Simulation summary

Crystal  Symmetry  Theory  Remark  Result
Pb2SSe  P-4m2  DFT-r2SCAN  without LO-TO splitting  ω_max(Γ) 216 cm-1
TiTa2Ru5Al2  P4/mmm  MACE-MPA-0 (machine-learned potential)  -  average volume per atom 14.7 Å³/atom